DFT results

ordered Zn0.5Cd0.5S0.5Se0.5 (I2_12_12_1, orthorhombic) by PBE+D3(BJ)+U (remark: doubtful: it includes the strain energy of another functional's geometry) => energy of mixing from Cd2SSe and Zn2SSe in the P-4m2 structure 4.252 meV/atom